First-principles data

Calculations on a two-dimensional crystal of GeSeTe (-1% biaxial strain in its plane) with WC yield a calculated VBM–CBM gap of 0.0 eV.
Calculations on LaS2Tl (Imma, #74) with HSE06 yield a calculated VBM–CBM gap of 0.6 eV.
With PBEsol, we obtain for Co2Fe3Ga3 (R3m, #160) (at 3 GPa) a calculated VBM–CBM gap of 0.0 eV.
With optPBE-vdW, we obtain for C7H6FN3O4S2 (P1, #1) (+1.2% biaxial strain in the (001) plane) a calculated VBM–CBM gap of 3.5 eV.